Computed values

* sphalerite-type CdTe (1 1 0) surface, 6.9 Å thick film: r2SCAN meta-GGA E_vac − E_CBM 3.5 eV [measured: CdTe (F-43m): electron affinity = 4.28 eV (p-type)]
* 2H-GaP (101̄0) surface, 10.1 Å thick film: WC E_vac − E_CBM 3.9 eV [measured: GaP (cubic, F-43m): electron affinity = 4 eV]
* Be3ZnS2Te2 in R3m, (11-20) surface, 5.8 Å film: r2SCAN meta-GGA E_vac − E_CBM 3.9 eV
* Sn₃Se₂S₄ in P1̄, 2D form, 1-layer: HSE06@PBE E_vac − E_CBM 4.9 eV